Calculated properties

HSE06 predicts that Si-site Ti in sinoite (Si₂N₂O) (charge -2, spin 1, about C1 symmetry, nucleus: Si with 1 O at 1.64 Å and 3 N at 1.65 to 1.75 Å, 3.07 Å from the atom with the most spin) (remark: this charge is never the stable one; the ground state is unsure) has a spin-up minus spin-down electron count in the atom's Voronoi cell of 0.011 electrons, a spin-up minus spin-down s occupation in the atom's PAW sphere of 0.005 electrons, an atomic p spin population ρ_p (PAW sphere) of 0.004 electrons and a N_d↑ − N_d↓ in the atom's PAW sphere of 0.002 electrons. HSE06 on r²SCAN+rVV10 geometries predicts that tetragonal Hf₀.₅Zr₀.₅O₂ (P42/nmc) whose cation sites are 6.25% Y and 6.25% Ga and whose O sites are 3.12% vacant for charge compensation (stress-free, one quasi-random Hf14Zr14Y2Ga2O62 cell) (remark: not checked against measurements) has a calculated VBM–CBM gap (counting any defect levels) of 5.68 eV. RPBE//r²SCAN+rVV10 gives the reaction Hf* + 4 F* + Hacac(g) → Hf vacancy + HfF3(acac)(g) + HF(g) at a top Hf atom (originally bonded to already come out onto the surface, 6.3 Å from its site, and has 6 F) on HfO₂(-111) (monoclinic, fluorinated surface, 18.3 F/nm²) (in a rebuilt form of the surface, 1.31 nm² cell) (remark: r2SCAN+rVV10 missed its lab check on which materials etch; the surface has many rebuilt forms, and lower ones may exist; the surface is metastable, as it has a lower form) an overall reaction energy, normalised to the number of atoms removed of 1.09 eV. DD-r²SCAN predicts that Al-site Zn in AlN (in its lowest form at each charge) (remark: not checked against measurements) has a minimum principal component of the elastic dipole tensor, charge state +1, Fermi level at the valence band maximum (positive for expansion) of 1.2 eV, an elastic dipole P_mid (intermediate eigenvalue, positive for outward expansion of the crystal), charge +1, E_F = VBM of 7.2 eV and a largest principal value of the elastic dipole tensor in charge state +1 with the Fermi level at the VBM (positive for lattice expansion) of 10.8 eV. r2SCAN predicts that a vacancy next to Ta at a substitutional site in Al (in the lowest form on its migration path) (remark: the same calculation in PBEsol missed its lab check) has a defect relaxation volume of -2.8 Å^3. CCSD(T)//ωB97X-D3(BJ) predicts that the gas-phase dissociation AlMe(OEt) → AlMe + OEt (remark: not checked against measurements; a structure keeps a stray imaginary mode) has a bond strength (BDE, 0 K) of 3.37 eV. ωB97X-D3(BJ) gives gaseous Fe(allyl)2 (name: bis(allyl)iron) a Hirshfeld charge of the iron atom of 0.22 e, a Hirshfeld charge on each allyl ligand of -0.11 e, a Hirshfeld spin on Fe of 2.13 and a Hirshfeld spin population on each allyl ligand of -0.07. ωB97X-D3(BJ) gives gaseous GaHF2⁺ (doublet, rearranged, cation of: difluorohydridogallium) a gallium–hydrogen distance of 2.741 Å and a smallest Ga–F separation of 1.718 Å. r2SCAN gives the C interstitial in β-Ga₂O₃ (charge +2, C1 symmetry, atom: the defect's C, with 2 O and 1 Ga as neighbours) an on-site force constant along the stiffest axis (all other atoms fixed) of 65.1 eV/Å², an intermediate principal value of the onsite force-constant tensor Φ_ii (all other atoms clamped) of 53.0 eV/Å² and a self-force constant along the softest principal axis with the rest of the lattice frozen of 9.23 eV/Å². DD-PBE0 predicts that one added water molecule (whole or as two hydroxyls) in amorphous In-Ga-Zn oxide (In:Ga:Zn = 2:1:3) (at a site beside a void where it rests at charge 0 as two hydroxyls, with O bonded to Ga at 2.02 Å, In at 2.12 Å, and O bonded to Ga at 1.89 Å, Zn at 2.06 Å, In at 2.43 Å) (remark: a learned potential made the glass; not checked against measurements, and a related check on crystals missed; one site in one model) has a reaction energy for dissociation of the molecule into two hydroxyls of -0.55 eV. PBEsol gives polar o-ZrO₂ with 12.5% of the cations replaced by Ti ((001) film at +2% biaxial strain, one quasi-random Zr28Ti4O64 cell, single domain, axis 1 the long one and 3 along the polarization as counted from fluorite) (remark: not checked against measurements) an effective piezoelectric coefficient d33,f of a clamped film along the film normal of -13.04 pm/V. HSE06 on r²SCAN geometries predicts that an O atom (bonded to 1 In, 1 Ga and 1 Zn; 3.75 Å from the defect) at an O vacancy (charge +2; the missing O was bonded to 3 Ga; nearest metals Ga at 2.3 Å, Ga at 2.6 Å, Ga at 2.8 Å, Ga at 2.8 Å and Zn at 2.9 Å) in In-Ga-Zn oxide (amorphous, 1:3:2 metal atomic ratio) (remark: such values missed their lab check; a learned potential made the glass) has a ¹⁷O NMR quadrupolar coupling parameter C_Q of 5.33 MHz.